* a-SiO2 with an OH site density of 4.1 sites/nm², reaction [C10H22Si]H* + RuO4 → [C10H22Si]ORuO2(OH)* at a full inhibitor layer of (dimethylamino)dimethyl(octyl)silane (bound by SiMe2(nOct)(NMe2) + H* → SiC10H23* + C2H7N; 2.8 per nm²), cell footprint 1.45 nm²: HSE06-D3(BJ)//r2SCAN+rVV10 (remark: not checked against measurements; its electronic state is in doubt; one patch of a glass that a learned potential made; the reference layer relaxed to a lower form; the slab has a lower form) ΔE‡ relative to the separated reactants 0.45 eV, ΔE‡ (from the adsorbed state) 1.08 eV
* bare (100) face of TiN, reaction CCTBA → Co2(CO)5(C6H10)* + CO* (CCTBA = dicobalt hexacarbonyl tert-butylacetylene) at a full inhibitor layer of aniline (bound by aniline → C6H6N* + ½ H2; 4.5 per nm²), less one molecule per cell,, cell footprint 1.78 nm²: r2SCAN+rVV10 (remark: not checked against measurements) ΔE‡ relative to the separated reactants 0.49 eV, ΔE‡ (from the adsorbed state) 1.35 eV, inhibitor-induced shift in transition-state energy (inhibited minus uninhibited surface, each at its best site) 2.47 eV, reaction energy to the adsorbed products, relative to the separated reactants 0.46 eV
* m-HfO2(-111) with surface hydroxyls present as bridging OH (2.3 nm⁻²) and terminal OH (2.3 nm⁻²), reaction [C6H6N]* + Hf(NMe2)4 → NMe2* + [C6H6N]Hf(NMe2)3 (Hf(NMe2)4 = tetrakis(dimethylamido)hafnium) at a full inhibitor layer of aniline (bound by aniline + OH* → C6H6N* + H2O; 4.6 per nm²), cell footprint 1.31 nm²: HSE06-D3(BJ)//r2SCAN+rVV10 (remark: not checked against measurements; from a constrained structure, not a true saddle) ΔE‡ relative to the separated reactants 7.08 eV, ΔE‡ (from the adsorbed state) 7.78 eV
* bare Ru(0001), reaction AlH3(NMe3) → AlH2(NMe3)* + H* (AlH3(NMe3) = trihydrido(trimethylamine)aluminium) at a full inhibitor layer of (dimethylamino)trimethylsilane (bound by SiMe3(NMe2) → SiC5H14N* + ½ H2; 1.9 per nm²), less one molecule per cell,, 1.57 nm² cell: r2SCAN+rVV10 (remark: not checked against measurements; an unconfirmed saddle) ΔE‡ relative to the separated reactants -4.14 eV, inhibitor-induced shift in transition-state energy (inhibited minus uninhibited surface, each at its best site) 0.44 eV